DFT results

Task: estimate the rev-vdW-DF2 result for the surface reaction RuH2(PF3)2_ads → RuH(PF3)2_ads + H_ads on single-crystal Ru(0001) (remark: this method missed its lab check; a ligand is bound by another atom than usual).
Answer: Ea from the adsorbed reactant 0.15 eV

Q: What does rev-vdW-DF2 give for the reaction BH2F* → BHF* + H* on Mo(321) (remark: this method missed its lab check)?
A: The Ea from the adsorbed reactant is 0.07 eV and the transition-state energy referenced to the vapour-phase reactant is -1.92 eV.